Task: estimate the DFT-LDA result for BiIn2HgMg2 (Pm, #6).
Answer: density of states within about 0.4 eV of the Fermi energy 0.389 states/eV per atom

Q: What does r2SCAN meta-GGA give for Co6HfGe4Si2 (P-6m2, #187) (-2% (11-20) biaxial strain)?
A: The density of states within about 0.4 eV of the Fermi energy is 0.529 states/eV per atom, the ΔE vs. the undeformed cell is 15.36 meV per atom and the ⟨σ_∥⟩ (tension positive) is -10.13 GPa.